First-principles data

CaMnSn2Br8 [P2/m, no. 10] by DFT-HSE06 -> computed bandgap energy 3.26 eV
Sr2Ga3Si [P-6m2] by DFT-r2SCAN -> mean Sr Bader volume 20.5 Å^3, mean Ga Bader volume 26.2 Å^3, mean Si Bader volume 29.1 Å^3